* In2GeSiO7 in No. 8, ε_biax = +3% in the (001) plane: GGA-PBE strain energy 11.18 meV/atom, average in-plane stress (tensile positive) 4.781 GPa
* Mg3Al2N4 in C2/c, +2% biaxial strain in the (100) plane: SevenNet-0 (machine-learned potential) strain energy 5.957 meV/atom, average in-plane stress (tensile positive) 4.140 GPa
* tetragonal Ruddlesden-Popper Sr3Hf2O7 in I4/mmm, +1.6% biaxial strain in the (001) plane: MACE-MPA-0+D3(BJ) (machine-learned potential) strain energy 6.927 meV/atom, average in-plane stress (tensile positive) 4.556 GPa
* KYS2 in No. 166, +0.5% [11-20] uniaxial strain: WC strain energy 0.161 meV/atom, longitudinal stress in uniaxial tension (+) or compression (−) 0.404 GPa
* NaLaRu2O6 in No. 38, ε_biax = +1% in the (001) plane: MACE-MPA-0 (machine-learned potential) strain energy 1.831 meV/atom, average in-plane stress (tensile positive) 2.437 GPa
* CaCO3 in Pnma, -0.8% biaxial strain in the (001) plane: PET-OMat-S (machine-learned potential) strain energy 0.446 meV/atom, average in-plane stress (tensile positive) -0.694 GPa
* ordered Ge0.625Si0.375 in No. 156, +0.8% [1-100] uniaxial strain: SevenNet-0 (machine-learned potential) strain energy 0.337 meV/atom, longitudinal stress in uniaxial tension (+) or compression (−) 0.604 GPa
* WTe2, nanosheet, under an in-plane biaxial strain of +0.75%: SevenNet-0 (machine-learned potential) strain energy 0.821 meV/atom, mean normal membrane stress (tension positive) 0.452 N/m